Calculated properties

ωB97M-V//ωB97X-D3(BJ) predicts that gaseous Co(CO)(NO)(OH2) (name: aqua(carbonyl)(nitrosyl)cobalt) (remark: spin-contaminated) has a Co 3d AO contribution to the ionized MO (vertical ionization) of 91 %, a Co 4s AO contribution to the ionized MO (vertical ionization) of 7 % and an RMS radius of the orbital vacated by vertical ionization of 0.9 Å.

ωB97M-V//ωB97X-D3(BJ) gives gaseous Co(CO)2(NO)(N2) (name: dicarbonyl(dinitrogen)(nitrosyl)cobalt) (remark: spin-contaminated) a Co 3d AO contribution to the ionized MO (vertical ionization) of 42 %, a N 2p AO contribution to the ionized MO (vertical ionization) of 28 %, an O 2p AO contribution to the ionized MO (vertical ionization) of 22 % and an RMS radius of the orbital vacated by vertical ionization of 1.6 Å.

ωB97M-V//ωB97X-D3(BJ) gives gaseous Co(EtCp) (name: (ethylcyclopentadienyl)cobalt) a Co 3d AO contribution to the ionized MO (vertical ionization) of 92 %, a C 2p AO contribution to the ionized MO (vertical ionization) of 6 % and an RMS radius of the orbital vacated by vertical ionization of 1.0 Å.